Crystal & Symmetry & System & Functional & Remark & E_f [eV] \\
\hline
HfPtAl & #157 & V_Pt^{×} center (next to 6 Al and 3 Hf), 27-atom supercell, elemental reference states & SCAN+rVV10 & doubtful: it includes the strain energy of another functional's geometry & 4.67 \\